Within dielectric-dependent range-separated hybrid r²SCAN, Ni adatom on a freestanding 1T-phase HfSe2 monolayer (remark: a charge is only barely stable) is found to have an equilibrium charge state at midgap of 0.00 e, an upper end of the range of stable charges of 2 e and a lower limit of the stable charge-state range of -1 e.